We ran PET-OMat-S (machine-learned potential) on La3CoBr3 (Pm-3m, cubic) and found that its enthalpy of formation is -1.25 eV/atom.
When Zr2V2WRe (C2/m) (+4.5% shear strain between [010] and [100]) is calculated with r²SCAN, the N(E) within ~0.2 eV of EF is 0.734 states/eV per atom.
We ran PBEsol+D3(BJ) on InGaAlP3 (Imm2, orthorhombic) (lattice fixed to that of InGaAlAs3) and found that its conduction-band effective mass is 0.07 mₑ.
When ordered Hf0.4Zr0.6N (C2/m, monoclinic) (ε_biax = +1.2% in the (010) plane) is calculated with GGA-PBEsol, the volume is 11.8 Å³/atom.
We ran EAM (force field) on Ti2Mo3Ni (P3m1, trigonal) and found that its volume is 16.5 Å³/atom.
When CSi7 (Amm2, orthorhombic) (ε_biax = +1.2% in the (100) plane) is calculated with GFN1-xTB (tight binding), the N(E) within ~0.2 eV of EF is 0.142 states/eV per atom, the strain energy is 3.331 meV/atom and the direction-averaged in-plane stress σip (positive for tension) is 2.346 GPa.
We ran PET-OMat-S (machine-learned potential) on La2RuTiO6 (R-3, rhombohedral) and found that its volume is 12.4 Å³/atom.
When Ba2PbRuO6 (C2/m, monoclinic) is calculated with GGA-PBEsol, the N(E) within ~0.2 eV of EF is 0.392 states/eV per atom, the electron spin polarization in an energy window around EF is -7.89 % and the highest spin moment of any atom is 0.988 μ_B.